DFT results

Calculations on H migration by the interstitial mechanism in wurtzite BeO (P63mc) (path: the lowest for long-range travel within one plane, charge +1) with r2SCAN (remark: a rival form or path lies close; not checked against measurements) yield a minimum eigenvalue of ΔPij = Pij(saddle) − ⟨Pij(ground state)⟩, averaged over orientations, P being the elastic dipole tensor (positive for expansion) of -5.2 eV, a middle principal value of the elastic dipole difference between the transition state and the orientational average of the ground state, positive for expansion of -3.0 eV and a largest principal value of the saddle-point elastic dipole tensor relative to the orientationally averaged ground-state dipole tensor (positive for lattice expansion) of 1.5 eV.